DFT results

compound	space group	system	method	result	measured
diyttrium carbide electride	-	(11-20) surface, t<sub>film</sub> = 7.1 Å	DFT-LDA	calculated band-gap energy 0.0 eV	bulk Y2C (R-3m): band gap 0 eV (metallic, no gap)
tetragonal PtMo	P4/mmm	(101) surface, t<sub>film</sub> = 11.3 Å	DFT (PBEsol)	surface energy σ 2.5 J/m²	-
orthorhombic Zr<sub>2</sub>IBr<sub>5</sub>	Amm2	substitutional Te impurity at the I site (Te<sub>I</sub>), 1/4 substitution	rVV10	density of states within about 0.4 eV of the Fermi energy 0.428 states/eV per atom	-
orthorhombic iridium tetrafluoride	Fdd2	(010) surface, t<sub>film</sub> = 9.5 Å	PET-OMat-S (machine-learned potential)	surface energy σ 0.6 J/m²	-
tetragonal Ni<sub>12</sub>CoRh<sub>3</sub>	P4/mmm	substitutional Pt impurity at the Ni site (Pt<sub>Ni</sub>) (site 2 of 5), doped with 4.17% platinum	DFT (PBEsol)	density of states within about 0.4 eV of the Fermi energy 1.558 states/eV per atom; spin polarisation near the Fermi level -41.33 %; total spin moment m<sub>s</sub> of the cell 22.06 Bohr magnetons; largest local magnetic moment (spin contribution) 1.817 Bohr magnetons	-
In4Ga4As3Sb5	Cm	Se substituting for Sb (site 1 of 4), 20% Se	r2SCAN meta-GGA	calculated energy separation between the highest filled and lowest empty states 0.000 eV	-
tetragonal Bi<sub>2</sub>Ca<sub>4</sub>Sb	I-42d	neutral Sb antisite on the Bi site (Sb<sub>Bi</sub>), 28-atom supercell	HSE06 hybrid DFT	density of states within about 0.4 eV of the Fermi energy 0.509 states/eV per atom	-
tetragonal Rh<sub>5</sub>VSc<sub>2</sub>B<sub>2</sub>	P4/mbm	-	r2SCAN+rVV10	density of states within about 0.4 eV of the Fermi energy 0.390 states/eV per atom; spin polarisation near the Fermi level 39.02 %; largest local magnetic moment (spin contribution) 1.323 Bohr magnetons	-